DFT results

* OH-terminated SiO2(101) (α-cristobalite, single silanols, 4.9 OH nm⁻²), etch step (*O)TiF3 + H2O(g) → *OH + TiF3(OH)(g) (H2O breaking the last Ti-O back bond; once the site has reacted with 2 HF; Ti in place of the reacting Si atom; the site also has a dative bond to *OH), 1.63 nm² surface cell: r2SCAN+rVV10 (remark: the saddle covers only a later part of the step) zero-point correction to the activation barrier (from the adsorbed state) -0.09 eV, zero-point correction to the transition-state energy (relative to the separated reactants) 0.00 eV